According to HSE06 hybrid DFT, Ag15 Be8 Cu1 Ge8 O32 [I-4] has a net magnetic moment μ of 0.0 μB per atom.

At the r2SCAN meta-GGA level, B4 Ir1 Nb3 [Pmmm] shows a net magnetic moment μ of 0.0 μB per atom.

According to DFT (PBEsol), Lu4 O21 Sc11 [P-1] has a net magnetic moment μ of 0.0 μB per atom.

According to r2SCAN meta-GGA, BaSrSiO4 [P3] has a net magnetic moment μ of 0.0 μB per atom.

At the r2SCAN meta-GGA level, Al1 C1 W2 [P-6m2] shows a net magnetic moment μ of 0.0 μB per atom.

At the r²SCAN+rVV10 level, Cu1 Si1 Sr2 [R3m] shows a net magnetic moment μ of 0.0 μB per atom.

According to r2SCAN meta-GGA, Nb12 O33 Ta1 Tl1 [Pmmm] has a net magnetic moment μ of 0.0 μB per atom.

According to r²SCAN+rVV10, SnTe [F-43m] has a net magnetic moment μ of 0.0 μB per atom.

At the r2SCAN meta-GGA level, Cu1 Ge1 Ti1 [I4/mmm] shows a net magnetic moment μ of 0.0 μB per atom.

At the r²SCAN+rVV10 level, Sr2MgWO6 [I4/m] shows a net magnetic moment μ of 0.0 μB per atom.

At the r2SCAN meta-GGA level, Fe3 Mn3 Pd2 Zr4 [P-6m2] shows a net magnetic moment μ of 1.1 μB per atom.

At the r2SCAN meta-GGA level, K1 Mg3 Sb1 Te2 [P6$_{3}$mc] shows a net magnetic moment μ of 0.0 μB per atom.

According to r2SCAN meta-GGA, B5 Hf2 Li1 Mg1 [P-3m1] has a net magnetic moment μ of 0.0 μB per atom.

According to r2SCAN meta-GGA, Ni8Sb11Te5 [R3] has a net magnetic moment μ of 0.0 μB per atom.

At the r2SCAN meta-GGA level, Sc2ZrGe5Se [Pmmn] shows a net magnetic moment μ of 0.0 μB per atom.

At the r2SCAN meta-GGA level, Al8 C7 Hf1 [R3m] shows a net magnetic moment μ of 0.0 μB per atom.